Relaxed structures from a DFT study of Co on Si's site at the 90° Shockley partial in Si (Fd-3m)

They can include metastable forms and reference structures, such as a clean host or a free molecule. Learned potentials proposed many of the starting structures, and made any amorphous part.

The defect in the dipole's cell (CoSi575, charge -2, net moment 2.9 μB), relaxed in r2SCAN:
576
Lattice="18.8602 -18.9094 0.0129 21.0645 18.9094 -0.0214 0 0 15.3992" pbc="T T T"
Si 19.641 -16.151 0.019
Si 21.83 -15.349 0.02
Si 15.069 -12.998 0.015
Si 21.738 -12.991 0.014
Si 17.29 -12.203 0.017
Si 23.923 -12.159 0.013
Si 10.547 -9.869 0.017
Si 17.259 -9.837 0.013
Si 23.897 -9.818 0.008
Si 19.484 -9.052 0.011
Si 19.516 -6.69 0.012
Si 8.261 -5.884 0.01
Si 15.066 -5.897 0.005
Si 21.743 -5.901 0.006
Si 28.316 -5.867 0.023
Si 15.172 -3.532 0.004
Si 28.31 -3.506 0.013
Si 3.679 -2.758 0.02
Si 17.444 -2.756 0.002
Si 17.751 -0.409 0.012
Si 1.082 0.395 0.03
Si 20.274 2.745 0.004
Si 34.014 2.704 0.015
Si 7.345 2.792 0.001
Si 13.753 2.894 0.016
Si 29.327 3.424 0.044
Si 22.522 3.54 0.002
Si 36.222 3.547 0.006
Si 15.964 3.603 0.006
Si 29.36 5.822 0.021
Si 16.02 5.939 0.009
Si 22.626 5.898 0.003
Si 31.605 6.64 -0.001
Si 18.232 6.709 0.003
Si 24.868 6.675 0.005
Si 24.897 9.043 0.003
Si 18.248 9.056 0.005
Si 13.842 9.833 0.025
Si 20.457 9.848 -0.001
Si 27.13 9.828 0.014
Si 20.419 12.204 -0.003
Si 27.105 12.204 0.001
Si 16.008 12.944 -0.01
Si 22.629 12.994 -0.005
Si 22.534 15.353 -0.007
Si 18.092 16.132 -0.01
Si 3.349 -0.398 0.081
Si 7.635 0.428 0.072
Si 13.81 12.168 0.055
Si 30.555 -2.855 0.18
Si 13.359 0.61 0.262
Si 31.129 -0.617 0.661
Si 11.145 0.616 1.255
Si 33.333 -0.605 1.663
Si 11.724 -3.428 1.805
Si 23.331 0.377 1.847
Si 10.586 2.867 1.759
Si 16.324 -16.148 1.943
Si 18.524 -15.346 1.945
Si 18.422 -12.989 1.939
Si 25.026 -12.959 1.923
Si 13.893 -12.256 1.938
Si 20.629 -12.197 1.937
Si 13.89 -9.864 1.93
Si 20.595 -9.841 1.933
Si 27.186 -9.818 1.907
Si 16.128 -9.062 1.939
Si 29.399 -9.08 1.927
Si 9.429 -9.044 1.943
Si 22.803 -9.039 1.934
Si 29.381 -6.757 1.922
Si 16.164 -6.687 1.941
Si 22.831 -6.689 1.931
Si 9.436 -6.64 1.93
Si 18.409 -5.906 1.936
Si 25.046 -5.905 1.924
Si 11.685 -5.826 1.869
Si 25.145 -3.553 1.922
Si 4.835 -3.535 1.949
Si 18.528 -3.543 1.934
Si 33.742 -2.894 1.934
Si 20.783 -2.755 1.914
Si 14.059 -2.701 1.907
Si 21.059 -0.403 1.907
Si 27.604 -0.429 1.877
Si 37.71 0.401 1.916
Si 23.631 2.728 1.913
Si 4.079 2.76 1.934
Si 16.98 2.754 1.936
Si 32.728 3.383 1.931
Si 19.205 3.545 1.931
Si 25.921 3.481 1.906
Si 6.231 3.608 1.906
Si 12.72 3.732 1.921
Si 32.718 5.798 1.921
Si 19.305 5.9 1.929
Si 25.992 5.859 1.918
Si 12.737 6.041 1.929
Si 14.954 6.741 1.934
Si 21.529 6.696 1.926
Si 8.345 6.769 1.863
Si 28.267 9.025 1.938
Si 14.95 9.069 1.945
Si 21.558 9.056 1.926
Si 17.151 9.848 1.93
Si 23.783 9.845 1.925
Si 17.11 12.192 1.927
Si 23.755 12.21 1.924
Si 19.304 12.987 1.923
Si 25.979 13.008 1.926
Si 19.204 15.338 1.915
Si 21.392 16.141 1.916
Si 21.082 18.501 1.927
Si 31.579 -6.005 2.022
Si 27.362 -2.787 1.992
Si 7.06 -2.707 1.957
Si 14.541 -0.375 2.008
Si 4.481 0.413 2.001
Si 16.758 0.401 1.959
Si 30.38 2.643 2.03
Si 28.249 6.627 1.958
Si 31.567 -3.68 2.095
Si 6.796 -0.339 2.107
Si 29.802 0.338 2.319
Si 11.245 -0.343 3.463
Si 34.252 0.334 3.676
Si 9.476 3.683 3.695
Si 26.088 -9.067 3.839
Si 12.773 -9.032 3.847
Si 26.087 -6.739 3.849
Si 12.792 -6.634 3.824
Si 21.843 -3.547 3.848
Si 24.07 -2.76 3.838
Si 10.664 -2.649 3.753
Si 24.294 -0.406 3.819
Si 36.564 -0.418 3.786
Si 1.104 0.403 3.848
Si 26.51 0.373 3.769
Si 33.984 2.701 3.828
Si 13.696 2.786 3.828
Si 22.533 3.536 3.838
Si 36.208 3.53 3.837
Si 22.636 5.899 3.845
Si 9.453 6.008 3.765
Si 24.879 6.682 3.839
Si 24.912 9.057 3.844
Si 20.41 12.193 3.849
Si 27.147 12.251 3.846
Si 22.618 12.983 3.847
Si 22.516 15.34 3.842
Si 18.105 16.144 3.841
Si 19.649 -16.147 3.87
Si 21.834 -15.342 3.871
Si 15.062 -13.013 3.858
Si 21.735 -12.992 3.862
Si 17.285 -12.214 3.861
Si 23.927 -12.193 3.858
Si 10.546 -9.873 3.863
Si 17.259 -9.849 3.859
Si 23.888 -9.849 3.855
Si 19.483 -9.059 3.858
Si 19.516 -6.699 3.856
Si 28.302 -6.037 3.859
Si 15.05 -5.871 3.863
Si 21.739 -5.902 3.853
Si 8.323 -5.805 3.864
Si 28.325 -3.731 3.888
Si 34.813 -3.611 3.883
Si 15.131 -3.495 3.867
Si 8.315 -3.39 3.854
Si 3.653 -2.768 3.865
Si 17.423 -2.743 3.859
Si 3.337 -0.407 3.871
Si 17.735 -0.396 3.919
Si 13.442 0.426 3.9
Si 20.003 0.394 3.866
Si 20.284 2.744 3.852
Si 26.984 2.7 3.875
Si 7.301 2.892 3.857
Si 15.914 3.553 3.857
Si 29.355 5.82 3.915
Si 15.998 5.906 3.859
Si 31.605 6.633 3.854
Si 18.215 6.687 3.853
Si 11.645 6.778 3.852
Si 18.237 9.038 3.851
Si 11.634 9.099 3.858
Si 13.854 9.819 3.879
Si 20.446 9.837 3.852
Si 27.15 9.859 3.854
Si 13.831 12.142 3.909
Si 16.012 12.956 3.864
Si 30.46 -2.872 4.034
Si 29.32 3.422 3.976
Si 7.71 0.602 4.124
Si 29.901 -0.619 4.526
Si 9.916 0.606 5.124
Si 27.687 -0.609 5.519
Si 10.454 2.85 5.627
Si 11.716 -3.436 5.738
Si 33.411 -0.431 5.711
Si 37.695 0.393 5.706
Si 8.359 6.75 5.715
Si 21.102 18.508 5.744
Si 16.299 -16.157 5.787
Si 18.507 -15.358 5.792
Si 18.412 -12.998 5.79
Si 25.025 -12.944 5.796
Si 13.936 -12.209 5.783
Si 20.621 -12.207 5.788
Si 20.584 -9.851 5.786
Si 13.911 -9.834 5.77
Si 27.192 -9.827 5.76
Si 22.792 -9.057 5.779
Si 29.398 -9.062 5.798
Si 9.428 -9.048 5.789
Si 16.145 -9.049 5.781
Si 16.175 -6.683 5.777
Si 22.81 -6.71 5.78
Si 29.389 -6.741 5.808
Si 9.435 -6.648 5.785
Si 31.595 -6 5.846
Si 18.418 -5.905 5.779
Si 25.022 -5.94 5.775
Si 11.68 -5.833 5.762
Si 4.819 -3.552 5.781
Si 25.081 -3.604 5.772
Si 18.526 -3.547 5.777
Si 27.291 -2.89 5.777
Si 33.699 -2.795 5.788
Si 7.03 -2.71 5.771
Si 14.023 -2.696 5.817
Si 20.772 -2.749 5.774
Si 21.067 -0.402 5.788
Si 4.322 0.407 5.822
Si 16.601 0.406 5.844
Si 23.303 0.404 5.768
Si 16.969 2.748 5.784
Si 4.083 2.772 5.783
Si 23.605 2.752 5.778
Si 19.203 3.537 5.775
Si 25.874 3.534 5.777
Si 32.854 3.504 5.786
Si 6.24 3.63 5.8
Si 12.667 3.587 5.756
Si 12.705 5.936 5.766
Si 19.304 5.896 5.776
Si 25.974 5.896 5.777
Si 32.781 5.878 5.774
Si 14.92 6.695 5.785
Si 21.531 6.685 5.773
Si 28.228 6.667 5.807
Si 14.934 9.035 5.802
Si 21.558 9.046 5.774
Si 28.259 9.05 5.786
Si 17.143 9.816 5.779
Si 23.783 9.832 5.772
Si 17.113 12.159 5.776
Si 23.751 12.197 5.769
Si 19.3 12.986 5.773
Si 25.972 12.992 5.77
Si 19.21 15.343 5.771
Si 21.399 16.144 5.77
Si 31.574 -3.677 5.906
Si 6.532 -0.375 5.884
Si 14.279 -0.335 5.945
Si 30.63 2.677 5.886
Si 31.225 0.368 6.168
Si 9.821 -0.373 7.311
Si 26.772 0.34 7.532
Si 10.415 -2.682 7.596
Si 24.451 -0.41 7.637
Si 34.512 0.368 7.603
Si 9.472 3.675 7.587
Si 9.445 5.998 7.641
Si 19.642 -16.15 7.718
Si 21.83 -15.348 7.719
Si 15.069 -12.998 7.714
Si 21.738 -12.99 7.713
Si 17.29 -12.203 7.716
Si 23.923 -12.16 7.712
Si 10.548 -9.866 7.716
Si 17.258 -9.838 7.712
Si 23.896 -9.818 7.708
Si 12.781 -9.053 7.697
Si 19.483 -9.051 7.71
Si 26.104 -9.035 7.685
Si 12.812 -6.669 7.674
Si 19.513 -6.691 7.71
Si 26.119 -6.694 7.701
Si 8.261 -5.884 7.71
Si 15.065 -5.896 7.704
Si 21.739 -5.9 7.706
Si 28.332 -5.923 7.728
Si 28.377 -3.579 7.727
Si 34.794 -3.632 7.695
Si 8.19 -3.51 7.698
Si 15.17 -3.532 7.704
Si 21.841 -3.54 7.703
Si 3.679 -2.759 7.721
Si 17.441 -2.755 7.704
Si 24.074 -2.752 7.691
Si 17.75 -0.408 7.713
Si 36.722 -0.412 7.664
Si 1.083 0.395 7.73
Si 19.986 0.398 7.696
Si 20.272 2.746 7.705
Si 27.022 2.698 7.661
Si 34.014 2.704 7.714
Si 7.346 2.791 7.701
Si 13.754 2.894 7.717
Si 29.329 3.436 7.741
Si 22.52 3.541 7.706
Si 36.223 3.546 7.704
Si 15.965 3.602 7.707
Si 29.361 5.831 7.718
Si 16.021 5.939 7.711
Si 22.625 5.9 7.704
Si 31.606 6.643 7.698
Si 18.233 6.708 7.703
Si 24.867 6.678 7.708
Si 11.646 6.751 7.689
Si 24.896 9.044 7.704
Si 11.634 9.077 7.704
Si 18.248 9.055 7.707
Si 13.845 9.827 7.728
Si 20.457 9.847 7.699
Si 27.13 9.829 7.714
Si 20.419 12.203 7.698
Si 27.105 12.204 7.701
Si 16.01 12.942 7.693
Si 22.629 12.993 7.696
Si 22.535 15.352 7.695
Si 18.094 16.132 7.694
Si 3.349 -0.399 7.781
Si 7.636 0.428 7.772
Si 13.814 12.16 7.764
Si 30.593 -2.857 7.867
Si 13.36 0.61 7.962
Si 31.133 -0.608 8.352
Si 11.145 0.615 8.955
Si 33.333 -0.608 9.362
Si 11.725 -3.428 9.506
Si 10.586 2.867 9.46
Si 16.323 -16.148 9.642
Si 18.524 -15.346 9.644
Si 18.421 -12.989 9.638
Si 25.026 -12.959 9.622
Si 13.894 -12.255 9.637
Si 20.629 -12.197 9.636
Si 13.891 -9.863 9.629
Si 20.594 -9.841 9.632
Si 27.184 -9.82 9.606
Si 16.128 -9.062 9.638
Si 29.391 -9.065 9.64
Si 9.429 -9.043 9.643
Si 22.802 -9.039 9.633
Si 16.163 -6.687 9.64
Si 22.828 -6.689 9.63
Si 9.436 -6.64 9.63
Si 18.408 -5.906 9.636
Si 25.043 -5.904 9.626
Si 11.685 -5.826 9.569
Si 4.836 -3.535 9.65
Si 18.521 -3.543 9.639
Si 25.128 -3.549 9.615
Si 33.723 -2.9 9.639
Si 20.772 -2.753 9.633
Si 27.342 -2.767 9.632
Si 14.059 -2.702 9.608
Si 21.058 -0.402 9.614
Si 27.609 -0.413 9.573
Si 23.331 0.381 9.574
Si 37.706 0.401 9.616
Si 23.63 2.731 9.619
Si 4.079 2.76 9.634
Si 16.98 2.754 9.637
Si 32.73 3.387 9.629
Si 19.206 3.545 9.633
Si 25.92 3.483 9.619
Si 6.231 3.608 9.605
Si 12.72 3.731 9.623
Si 32.72 5.801 9.62
Si 19.305 5.899 9.63
Si 25.992 5.861 9.622
Si 12.737 6.041 9.634
Si 14.954 6.74 9.636
Si 21.529 6.695 9.628
Si 8.345 6.768 9.561
Si 28.267 9.026 9.638
Si 14.95 9.069 9.65
Si 21.559 9.055 9.628
Si 17.151 9.848 9.631
Si 23.783 9.845 9.627
Si 17.109 12.192 9.631
Si 23.756 12.21 9.625
Si 19.304 12.987 9.624
Si 25.98 13.008 9.627
Si 19.204 15.338 9.619
Si 21.392 16.141 9.618
Si 21.079 18.501 9.626
Si 29.368 -6.736 9.666
Si 31.575 -6.007 9.725
Si 7.061 -2.707 9.657
Si 14.542 -0.375 9.708
Si 4.482 0.413 9.701
Si 16.758 0.4 9.661
Si 30.383 2.651 9.723
Si 28.25 6.627 9.66
Si 31.542 -3.687 9.817
Si 6.796 -0.339 9.807
Si 29.814 0.347 10.01
Si 11.245 -0.344 11.163
Si 34.246 0.335 11.378
Si 9.475 3.685 11.395
Si 26.086 -9.069 11.535
Si 12.774 -9.033 11.546
Si 12.792 -6.634 11.524
Si 10.664 -2.65 11.453
Si 24.32 -0.426 11.528
Si 36.559 -0.418 11.485
Si 26.544 0.342 11.499
Si 1.103 0.403 11.546
Si 33.982 2.702 11.528
Si 13.696 2.783 11.528
Si 22.534 3.535 11.545
Si 36.206 3.53 11.536
Si 22.636 5.899 11.547
Si 9.452 6.01 11.465
Si 24.881 6.679 11.545
Si 24.914 9.055 11.546
Si 20.41 12.194 11.549
Si 27.148 12.25 11.547
Si 22.619 12.984 11.547
Si 22.517 15.341 11.542
Si 18.095 16.144 11.541
Si 19.647 -16.148 11.569
Si 21.833 -15.343 11.57
Si 15.061 -13.013 11.558
Si 21.733 -12.993 11.562
Si 17.285 -12.215 11.561
Si 23.925 -12.194 11.556
Si 10.547 -9.874 11.563
Si 23.886 -9.851 11.554
Si 17.259 -9.85 11.558
Si 19.483 -9.061 11.558
Si 19.516 -6.7 11.554
Si 26.08 -6.745 11.552
Si 15.051 -5.871 11.563
Si 21.739 -5.904 11.555
Si 28.261 -5.946 11.579
Si 8.323 -5.805 11.564
Si 28.179 -3.61 11.626
Si 34.8 -3.609 11.588
Si 15.132 -3.496 11.569
Si 21.865 -3.549 11.551
Si 8.315 -3.39 11.554
Si 3.654 -2.767 11.565
Si 24.106 -2.782 11.568
Si 17.424 -2.744 11.566
Si 3.336 -0.406 11.571
Si 17.736 -0.397 11.621
Si 13.442 0.425 11.6
Si 20.004 0.393 11.572
Si 20.285 2.744 11.554
Si 26.994 2.68 11.577
Si 7.301 2.893 11.556
Si 15.914 3.553 11.557
Si 29.357 5.816 11.614
Si 15.999 5.906 11.56
Si 31.606 6.633 11.554
Si 18.215 6.688 11.553
Si 11.642 6.784 11.554
Si 18.238 9.038 11.552
Si 11.628 9.107 11.565
Si 13.85 9.824 11.581
Si 20.447 9.837 11.552
Si 27.151 9.858 11.555
Si 13.825 12.148 11.617
Si 16.007 12.958 11.565
Si 30.386 -2.873 11.737
Si 29.323 3.418 11.676
Si 7.71 0.603 11.824
Si 29.93 -0.599 12.211
Si 9.916 0.607 12.823
Si 27.746 -0.734 13.192
Si 10.453 2.852 13.327
Si 25.208 -3.666 13.445
Si 11.715 -3.437 13.438
Si 33.413 -0.429 13.418
Si 37.692 0.392 13.405
Si 8.358 6.754 13.415
Si 21.1 18.509 13.443
Si 16.296 -16.159 13.487
Si 18.504 -15.361 13.492
Si 18.408 -13.003 13.489
Si 25.024 -12.942 13.496
Si 13.937 -12.208 13.483
Si 20.616 -12.215 13.488
Si 20.577 -9.862 13.486
Si 13.912 -9.833 13.47
Si 27.19 -9.821 13.46
Si 22.782 -9.074 13.479
Si 9.428 -9.05 13.489
Si 16.146 -9.049 13.481
Si 29.387 -9.032 13.494
Si 16.178 -6.682 13.478
Si 22.794 -6.734 13.48
Si 29.363 -6.702 13.505
Si 9.435 -6.649 13.485
Si 24.997 -5.973 13.474
Si 31.577 -5.984 13.545
Si 18.421 -5.906 13.48
Si 11.68 -5.834 13.463
Si 4.82 -3.552 13.48
Si 18.539 -3.548 13.478
Co 27.289 -2.888 13.518
Si 20.792 -2.755 13.476
Si 33.671 -2.795 13.486
Si 7.03 -2.709 13.47
Si 14.022 -2.697 13.518
Si 21.078 -0.406 13.488
Si 4.322 0.408 13.522
Si 16.6 0.406 13.544
Si 23.319 0.391 13.468
Si 16.968 2.747 13.484
Si 23.612 2.741 13.477
Si 4.083 2.773 13.483
Si 19.202 3.538 13.475
Si 25.884 3.515 13.479
Si 32.855 3.505 13.487
Si 6.24 3.632 13.5
Si 12.667 3.586 13.454
Si 12.705 5.934 13.462
Si 19.304 5.897 13.476
Si 25.978 5.882 13.479
Si 32.782 5.878 13.474
Si 14.919 6.697 13.485
Si 21.531 6.687 13.473
Si 28.23 6.661 13.508
Si 14.933 9.038 13.501
Si 21.558 9.047 13.473
Si 28.259 9.046 13.486
Si 17.142 9.817 13.477
Si 23.784 9.833 13.472
Si 17.112 12.159 13.474
Si 23.751 12.198 13.468
Si 19.299 12.987 13.472
Si 25.973 12.992 13.47
Si 19.208 15.344 13.467
Si 21.398 16.145 13.467
Si 31.533 -3.659 13.604
Si 6.531 -0.374 13.583
Si 14.278 -0.336 13.645
Si 30.633 2.677 13.587
Si 31.231 0.372 13.876
Si 9.821 -0.372 15.01
Si 26.8 0.28 15.196
Si 10.413 -2.681 15.296
Si 24.476 -0.435 15.327
Si 34.516 0.37 15.305
Si 9.471 3.677 15.287
Si 9.444 6.001 15.34
Si 12.781 -9.054 15.397
Si 26.105 -9.031 15.388
Si 12.813 -6.67 15.374
Si 26.124 -6.693 15.397
Si 34.791 -3.63 15.383
Si 8.189 -3.51 15.398
Si 21.888 -3.543 15.394
Si 24.148 -2.783 15.351
Si 36.723 -0.412 15.366
Si 19.988 0.396 15.39
Si 27.028 2.659 15.36
Si 11.646 6.752 15.381
Si 11.633 9.077 15.387
